Simulation summary

Calculations on an O vacancy near the amorphous SiO2/β-Ga2O3(010) interface (0.8 Å into the β-Ga2O3 from interface 1, at a site bonded to 2 Ga + 1 Si) with r²SCAN (remark: one site in one model; a metastable level in HSE06; includes a wider rearrangement of the stack; the same calculation in HSE06 missed its lab check) yield a transition level above valence band of β-Ga2O3 (+2/+1) of 2.19 eV.
With r²SCAN, we obtain for an O vacancy with added H near the interface of amorphous Al2O3 on β-Ga2O3(-201) (3.3 Å into the β-Ga2O3 from interface 1) (remark: one site in one model; a metastable level in HSE06; the passivant doesn't stay bonded at the defect; the same calculation in HSE06 missed its lab check) a transition level above valence band of β-Ga2O3 (+3/+2) of 2.12 eV and a transition level above valence band of β-Ga2O3 (+2/+1) of 0.38 eV.